DFT results

formula & system & method & remark & magnetic moment of the Mn solute [μB] \\
\hline
manganese substituting for Co at the Σ9 (221)[1-10] symmetric tilt grain boundary in fluorite CoSi2 & 0.79 at/nm² of solute & DFT-PBEsol & a lower, rearranged form isn't counted; the functionals differ on the solute's moment & 0.18 \\
Mn at the Σ3 (110) twist grain boundary in bcc Mo & substituting for Mo, 1.19 solute atoms per nm² & DFT (LDA) & the functionals differ on the solute's moment & 1.96 \\
Mn substituting for Si at the (131) twin boundary in C54 TiSi2 & 2.74 solute atoms per nm², with a the shortest axis and c the longest & DFT-PBEsol & - & 2.52 \\